Calculations on Th2S3-type Ti2O3 (Pnma) (+3% biaxial strain in the (001) plane, other dimensions held) with SevenNet-0 (machine-learned potential) yield an energy relative to the unstrained cell of 23.26 meV/atom and a mean in-plane stress, positive in tension of 12.74 GPa.

With GFN1-xTB (tight binding), we obtain for ordered Si₀.₅Sn₀.₅ (Cm, No. 8) (+1% biaxial strain in the (001) plane) an energy relative to the unstrained cell of 1.619 meV/atom and a mean in-plane stress, positive in tension of 0.956 GPa.

With DFT (PBEsol), we obtain for CuPt-ordered InP₀.₅As₀.₅ (R3m, No. 160) (+1% uniaxial strain along [0001], other dimensions held) an energy relative to the unstrained cell of 0.893 meV/atom and a uniaxial stress, positive in tension of 1.100 GPa.

With DFT (PBE), we obtain for BaPt₂S₃ (barium platinum sulfide) (P4₁2₁2, No. 92) (+1.6% biaxial strain in the (001) plane) an energy relative to the unstrained cell of 3.204 meV/atom and a mean in-plane stress, positive in tension of 1.414 GPa.

Calculations on MgZn₂O₃ (magnesium zinc oxide) (Cm, No. 8) (+1% uniaxial strain along [010]) with MACE-MPA-0 (machine-learned potential) yield an energy relative to the unstrained cell of 0.453 meV/atom and a uniaxial stress, positive in tension of 1.171 GPa.

With PET-OMat-S (machine-learned potential), we obtain for ordered InP₀.₂₅As₀.₅Sb₀.₂₅ (R3m, No. 160) (-2.25% biaxial strain in the (0001) plane) an energy relative to the unstrained cell of 9.243 meV/atom and a mean in-plane stress, positive in tension of -2.230 GPa.

Calculations on CdSiNSb (P3m1) (+1.5% uniaxial strain along [1-100], other dimensions held) with DFT (PBE) yield an energy relative to the unstrained cell of 1.648 meV/atom and a uniaxial stress, positive in tension of 1.682 GPa.

Calculations on InGa3Se3S (P3m1) (-1% biaxial strain in the (0001) plane) with PET-OMAD-S+D3(BJ) (machine-learned potential) yield an energy relative to the unstrained cell of 1.680 meV/atom and a mean in-plane stress, positive in tension of -1.175 GPa.

With MACE-MPA-0+D3(BJ) (machine-learned potential), we obtain for ordered Ge₁.₅Si₁.₅N₄ (R3, No. 146) (-1.2% biaxial strain in the (0001) plane) an energy relative to the unstrained cell of 4.671 meV/atom and a mean in-plane stress, positive in tension of -6.052 GPa.

With GFN1-xTB (tight binding), we obtain for CoPtNi₂Si₄ (cobalt platinum nickel silicide) (Pm, No. 6) (-2% biaxial strain in the (010) plane) (remark: doubtful: it relaxed to a cell whose proportions differ from the given one's by over 8%) an energy relative to the unstrained cell of 4.863 meV/atom and a mean in-plane stress, positive in tension of -2.789 GPa.

With PET-OMAD-S (machine-learned potential), we obtain for the Co-In compound CoIn₃ (P4₂/mnm, No. 136) (-1.5% biaxial strain in the (001) plane) an energy relative to the unstrained cell of 3.391 meV/atom and a mean in-plane stress, positive in tension of -1.824 GPa.

With MACE-MPA-0 (machine-learned potential), we obtain for BiIn₃O₆ (bismuth indium oxide) (R3, No. 146) (+1% biaxial strain in the (0001) plane) an energy relative to the unstrained cell of 2.144 meV/atom and a mean in-plane stress, positive in tension of 2.437 GPa.